Cr(SeO3)2 [P21/c] | r²SCAN+rVV10 | splitting of the conduction edge between the spins: 1.76 eV
(NH4)2NaCrF6 [Fm-3m] | DFT-r2SCAN | splitting of the conduction edge between the spins: 0.62 eV
cubic cesium cobalt manganese fluoride Cs2CoMnF6 [Fm-3m] | r²SCAN+rVV10 | splitting of the conduction edge between the spins: 2.02 eV
orthorhombic calcium chromium selenide CaCr2Se4 [Imma] | DFT-r2SCAN | splitting of the conduction edge between the spins: 0.39 eV